Computed values

With LDA, we obtain for CuZrHf2N (P4/mmm, #123) a calculated E_g of 0.00 eV.
Calculations on AlW3 (P4/mmm) with r2SCAN yield a calculated density of 15.49 g/cc, a ⟨d_NN⟩ of 2.724 Å, a lattice parameter along the a axis of 4.338 Å, a lattice parameter c of 3.296 Å and an avg. NN distance at the Al site (8 neighbors) of 2.724 Å.
Calculations on YMg2SbO6 (R-3, #148) with LDA yield an orientationally averaged effective hole mass (harmonic average) of 1.934 m0.
With HSE06, we obtain for HfTiZn2 (P4mm) (on the lattice of HfTiAg2) (remark: doubtful: differences from other cells or methods may come from unequal k-meshes, smearings or other settings) a lowest q = 0 optical phonon frequency ν_opt (minus sign if imaginary) of 108.0 cm⁻¹.
With r2SCAN, we obtain for Cd4MgO5 (I-4, #82) (uniaxial strain ∥ [001]: -0.75%) an E_strain of 0.076 meV atom⁻¹ and a uniaxial tensile stress (negative in compression) of -0.207 GPa.
Calculations on zinc aluminate (Cmcm, #63) with r2SCAN yield a calculated E_g (direct) of 4.583 eV.
Calculations on Ca2Sr2SiGeO8 (C2, #5) with rigid-ion Morse (force field) yield a polycrystalline shear wave velocity of 2.832 km s⁻¹ and a θ_D from elastic constants of 385.2 K.
With HSE06, we obtain for RuLiBr4 (I-4, #82) (remark: doubtful: a missing or small moment may come from starting with too little spin, or none) a calculated E_g of 1.82 eV.
With r2SCAN+rVV10, we obtain for Ge4I5Br3 (Cm, #8) a highest Γ-point phonon frequency of the simulation cell of 185.6 cm⁻¹ and a GeI2–GeBr2 mixing energy (P-3m1 endmembers as reference) of 6.497 meV atom⁻¹.
Calculations on Sc3GaN4 (Pmmm) with WC yield a calculated E_g of 0.45 eV.
With PET-OMat-S+D3(BJ) (machine-learned potential), we obtain for ZnSiPBi (I212121) (remark: without LO-TO splitting) a maximum zone-center phonon frequency (no LO-TO splitting) of 413 cm⁻¹.
With PET-OMat-S (machine-learned potential), we obtain for Ga2Ag2S3Te (C2, #5) (biaxially strained by -0.75% in the (010) plane) (remark: without LO-TO splitting) a maximum zone-center phonon frequency (no LO-TO splitting) of 320 cm⁻¹.
Calculations on KCd2GaSe4 (I-4) with PET-OMat-S (machine-learned potential) yield a volume of 31.3 Å³/atom.
Calculations on GaAl4As4Bi (I-4m2) with PBEsol yield an incompressibility of 64 GPa.
With PBEsol, we obtain for TaGe (Cmmm, #65) a volume of 17.7 Å³/atom.
Calculations on AgSbS (C2/m, #12) (external pressure of 3 GPa) with revTPSS yield a calculated E_g of 0.00 eV.